Calculated properties

Calculations on CaLiSb [P-62m] with r2SCAN yield a formation energy per atom of -1.10 eV per atom.
With r2SCAN+rVV10, we obtain for Rb2H2TeSe [C2/m] a Brillouin figure (n⁷p²/ρv)_max of 1838.3 10⁻⁹ m² s/kg, a pressure derivative of the average refractive index (dn/dP) of 61.69 10⁻³ per GPa, a max. stress optical coefficient (SOC) of 42 per TPa and a largest longitudinal-mode acousto-optic figure of merit of 177.11 10⁻¹⁵ s³/kg.
Calculations on NbAg2KS4 [I-42m] (gap: own, wavelength: 589, thickness: 500) with PBE with independent particles and PBE's gap yield an ion-clamped dielectric constant within the independent-particle approximation (IPA) of 8.63.
Calculations on Sn2Pb3Ba [P-3m1] with r2SCAN yield a mass per unit volume of 8.49 g/cm3, an energy relative to competing phases of 38 meV atom⁻¹, an atomisation energy per atom of 3.14 eV per atom and a DOS at E_F of 0.49 per eV per atom.
With HSE06, we obtain for Zn6SiO8 [P-42m] a calculated E_g of 3.29 eV.
With r2SCAN, we obtain for Pd4CsSiP2 [P4/mmm] a magnetization M of 0.00 Bohr magnetons per atom.
With a calculation of effective masses (r2SCAN on HSE06's structure, without spin-orbit coupling), we obtain for ordered Ga0.5Al1.5O3 [R3] a ⟨m_h*⟩ of 3.04 m₀, an electron DOS mass of 0.40 m₀, an effective electron mass m_n* in the direction of lowest mass of 0.40 m₀, an electron effective mass in the heaviest direction of 0.42 m₀, a splitting between the lowest and next conduction bands at the conduction band minimum of 3.41 eV and a hole density-of-states effective mass of 8.11 m₀.
With r2SCAN+rVV10, we obtain for Ta4BC3 [Cmcm] a magnetization M of 0.00 Bohr magnetons per atom.
Calculations on RhSc2H2 [I4/mmm] with r2SCAN+rVV10, for the best-conducting or the mean polarisation yield an energy of the first plasmon for the polarisation of highest conductivity or averaged over polarisations of 11.71 eV.
With DD-r2SCANH with spin-orbit coupling, we obtain for Zn3TeO6 [R3] a DD-r²SCANH direct–fundamental gap difference E_g,dir − E_g of 0.04 eV.
In experiments on Ga2O3 (C2/m), the refractive index is 1.92 (at 589 nm). Calculations on beta-Ga2O3 with r2SCAN, of the electrons alone yield an optical anisotropy Δn of 0.032 and a refractive index (RI) of 1.940.
Calculations on NaBrF4 [I4/mcm] with r2SCAN+rVV10 yield a magnetization M of 0.00 Bohr magnetons per atom.
Calculations on AuPtCa2As2 [P-6m2] (wavelength: 633, thickness: 10) with r2SCAN+rVV10 yield a smallest principal plasma frequency ħω_p of 1.01 eV, a reflectance R at λ = 633 nm of 41 %, a LSPR quality factor −ε′/ε″ (λ = 633 nm) of 0.00, a lightness L* of 70, a CIELAB red–green component of 0.00 and a CIE 1976 colour parameter b* of 6.
With r2SCAN, we obtain for K2SnB2O6 [R-3m] a volume of 12.5 Å3/atom.
Calculations on CaRbI3 [Pm-3m] with r2SCAN yield a formation energy per atom of -1.77 eV per atom.
Calculations on LiAsTe2 [Fd-3m] with r2SCAN yield a maximum eigenvalue of the hole effective-mass tensor of 0.37 m₀, a VB1–VB2 splitting at the VBM of 0.62 eV, a smallest splitting between the lowest and next conduction bands near the conduction band minimum of 0.06 eV, a minimum VB1–VB2 splitting over states near the VBM of 0.00 eV, an absolute CBM offset between spin channels of 0.00 eV and an abs(E_v↑ − E_v↓) of 0.00 eV.
With PBEsol, harmonic, we obtain for Rh4Mg3As [Im-3m] (element: As) a lowest Γ-point optical phonon frequency (PBEsol, negative if imaginary) of 40 cm-1, a PBEsol maximum zone-center phonon frequency without the nonanalytic term of 360 cm-1, a lowest phonon frequency at cell-doubling q-points (PBEsol, negative if imaginary) of 77 cm-1, a largest imaginary phonon frequency from PBEsol (shown as negative, 0 if none) of 0 cm-1, an upper edge of the PBEsol phonon spectrum of 370 cm-1 and a mean vibrational frequency calculated with the PBEsol functional of 206 cm-1.
Calculations on Sc4B3C [R-3m] with r2SCAN yield a formation energy per atom of -0.69 eV per atom.
With time-dependent r2SCAN, we obtain for Ir7Ru2C [P-3m1] an energy of the dominant peak in the electron energy-loss spectrum from time-dependent DFT of 33.7 eV.
Calculations on ZrLuO3I [C2/m] with r2SCAN (remark: without LO-TO splitting) yield a highest optical phonon frequency at Γ of 701 cm-1.
Calculations on TlAuS2O8 [C2/m] with DD-r2SCANH with spin-orbit coupling yield a calculated E_g of 3.16 eV.
Calculations on RbSe [P-62m] with r2SCAN+rVV10 yield a magnetization M of 0.00 Bohr magnetons per atom.
Calculations on PtI2Br2 [I4/mmm] with HSE06 yield a calculated E_g of 0.00 eV.
With r2SCAN, we obtain for AlSrLi3Te4 [Pnma] a formation energy per atom of -1.18 eV per atom.
With r2SCAN, we obtain for SnAl4Cu3Mg [I-4m2] a spectral width of the hyperbolic region of 0.00 eV, a chroma of 8, a lightness L* of 77, a CIELAB red–green component of 0.00, a CIE 1976 colour parameter b* of -8 and a smallest principal plasma frequency ħω_p of 6.34 eV.
Calculations on AuBa2H2 [I4/mmm] with r2SCAN yield a volume of 25.0 Å3/atom.
Calculations on TlPt5As [P4/mmm] with r2SCAN yield a magnetization M of 0.00 Bohr magnetons per atom.
Calculations on Al4ScCa [R-3m] with r2SCAN yield a formation energy per atom of -0.43 eV per atom.
With r2SCAN, from the optical spectrum, we obtain for BaMo2N4 [I-4] a plasma frequency of the Drude term of 2.97 eV.
With r2SCAN, we obtain for Li11Ge2Si2 [C2/m] a mass per unit volume of 2.10 g/cm3, an energy relative to competing phases of 28 meV atom⁻¹, an atomisation energy per atom of 2.60 eV per atom and a DOS at E_F of 0.19 per eV per atom.
Calculations on ordered AgTa0.5Nb0.5O3 [P21] with HSE06 yield a calculated minimum direct band gap of 3.35 eV and a calculated band gap including spin-orbit coupling of 3.25 eV.
With r2SCAN+rVV10, we obtain for Cd4MoS2 [P3m1] a magnetization M of 0.00 Bohr magnetons per atom.